Calculated properties

In<sub>2</sub>B<sub>2</sub>P<sub>3</sub>Sb (R3m); r²SCAN; volume: 20.2 Å³ per atom